Calculated properties

low-density amorphous structure of InGaZnO$_4$ at 4.75 grams per cubic centimetre, O atom (bonded to 1 Ga and 2 Zn; 3.92 Å from the defect) at interstitial H (charge +1; as a hydroxyl; nearest metals Ga at 2.4 Å, Zn at 2.5 Å, Zn at 2.7 Å, Zn at 2.7 Å and Zn at 3.2 Å)
functional: LAK on r2SCAN geometries
remark: such values missed their lab check; a learned potential made the glass
quadrupole coupling C_Q of ¹⁷O: 5.00 MHz

amorphous In-Ga mixed oxide with a molar In-to-Ga ratio of 1:1, O atom (bonded to 2 In and 1 Ga at 1.81 to 2.21 Å), defect-free, quenched sample 2
functional: HSE06 on r2SCAN geometries
remark: such values missed their lab check; a learned potential made the glass
quadrupole coupling C_Q of ¹⁷O: 4.53 MHz

amorphous In-Ga-Zn-O (In:Ga:Zn = 2:1:3), O atom (bonded to 4 In; 3.75 Å from the defect) at an O vacancy (charge 0; the missing O was bonded to 2 In and 1 Zn; nearest metals Zn at 1.7 Å, In at 1.9 Å, In at 2.1 Å, In at 3.3 Å and Zn at 3.5 Å)
functional: LAK on r2SCAN geometries
remark: such values missed their lab check; a learned potential made the glass; it may ionize in a larger cell
quadrupole coupling C_Q of ¹⁷O: -1.86 MHz

In$_2$O$_3$ with an amorphous structure, O atom (bonded to 3 In at 2.04 to 2.15 Å), defect-free, quenched sample 2
functional: r²SCAN
remark: such values missed their lab check; a learned potential made the glass
quadrupole coupling C_Q of ¹⁷O: 5.14 MHz
field-gradient asymmetry η: 0.31

amorphous In-Ga-Zn oxide (In:Ga:Zn = 4:2:3), O atom (bonded to 3 In at 2.06 to 2.25 Å), defect-free, quenched sample 5
functional: HSE06 on r2SCAN geometries
remark: such values missed their lab check; a learned potential made the glass
quadrupole coupling C_Q of ¹⁷O: -3.42 MHz

amorphous In-Ga-Zn-O (In:Ga:Zn = 5:1:6), O atom (bonded to 1 In and 3 Zn; 3.06 Å from the defect) at interstitial H (charge +1; as a hydroxyl; nearest metals Zn at 2.2 Å, Zn at 2.3 Å, Zn at 2.4 Å, In at 2.8 Å and In at 2.9 Å)
functional: r²SCAN
remark: such values missed their lab check; a learned potential made the glass; the sign means little, as η is near 1
quadrupole coupling C_Q of ¹⁷O: 2.19 MHz
field-gradient asymmetry η: 0.93

amorphous In-Ga-Zn-O (In:Ga:Zn = 3:1:2), O atom (bonded to 1 In, 1 Ga and 2 Zn; 3.19 Å from the defect) at an O vacancy holding one H (charge +1; as H on metal; the missing O was bonded to 1 In, 1 Ga and 2 Zn; nearest metals Zn at 2.0 Å, Zn at 2.0 Å, In at 2.5 Å, Ga at 2.9 Å and Ga at 3.2 Å)
functional: HSE06 on r2SCAN geometries
remark: such values missed their lab check; a learned potential made the glass
quadrupole coupling C_Q of ¹⁷O: -2.79 MHz

amorphous In-Ga mixed oxide with a molar In-to-Ga ratio of 2:1, O atom (bonded to 1 In and 2 Ga at 1.92 to 2.13 Å), defect-free, quenched sample 2
functional: HSE06 on r2SCAN geometries
remark: such values missed their lab check; a learned potential made the glass
quadrupole coupling C_Q of ¹⁷O: -3.58 MHz

amorphous In-Zn mixed oxide with a molar In-to-Zn ratio of 1:1, O atom (bonded to 3 In and 1 Zn at 2.13 to 2.24 Å), defect-free, quenched sample 3
functional: LAK on r2SCAN geometries
remark: such values missed their lab check; a learned potential made the glass
quadrupole coupling C_Q of ¹⁷O: -1.89 MHz

amorphous In-Zn mixed oxide with a molar In-to-Zn ratio of 2:1, O atom (bonded to 4 In; 3.74 Å from the defect) at an O vacancy (charge +2; the missing O was bonded to 3 In and 1 Zn; nearest metals Zn at 1.9 Å, In at 2.3 Å, In at 2.6 Å, In at 2.7 Å and In at 3.2 Å)
functional: LAK on r2SCAN geometries
remark: such values missed their lab check; a learned potential made the glass; the sign means little, as η is near 1
quadrupole coupling C_Q of ¹⁷O: -2.92 MHz

amorphous In-Ga-Zn-O (In:Ga:Zn = 3:1:1), O atom (bonded to 3 In; 2.75 Å from the defect) at interstitial H (charge -1; as H on metal; nearest metals In at 1.8 Å, In at 2.2 Å, Ga at 2.6 Å, In at 2.8 Å and In at 3.4 Å)
functional: HSE06 on r2SCAN geometries
remark: such values missed their lab check; a learned potential made the glass; usually not the lowest form at this charge; includes a lasting rearrangement of the glass
quadrupole coupling C_Q of ¹⁷O: -2.52 MHz

amorphous In-Ga mixed oxide with a molar In-to-Ga ratio of 3:1, O atom (bonded to 2 In and 1 Ga; 3.28 Å from the defect) at an O vacancy holding one H (charge +1; as H on metal; the missing O was bonded to 1 In and 2 Ga; nearest metals Ga at 2.1 Å, In at 2.3 Å, Ga at 2.7 Å, Ga at 3.3 Å and In at 3.5 Å)
functional: r²SCAN
remark: such values missed their lab check; a learned potential made the glass
quadrupole coupling C_Q of ¹⁷O: 6.20 MHz
field-gradient asymmetry η: 0.29